Calculated properties

We ran rev-vdW-DF2 on the neutral V_Br defect in bromine chloride (space group Cmcm) (supercell of 32 atoms, under bromine-rich conditions) and found that its E_f is 0.97 eV. When the neutral V_Ge defect (site 1 of 2) in La8Ge5As (space group I-4) (relative to the pure elements, supercell of 28 atoms) is calculated with MACE-MPA-0 (machine-learned potential), the E_f is 2.24 eV. When a neutral Pd vacancy in YPdGa2 (space group Cmcm) (32-atom cell, from the pure elements) is calculated with PBEsol, the E_f is 2.61 eV. When a neutral Ta vacancy (site 1 of 3) in VTaC2 (space group P3) (36-atom cell, from the pure elements) is calculated with PBEsol, the E_f is 7.43 eV.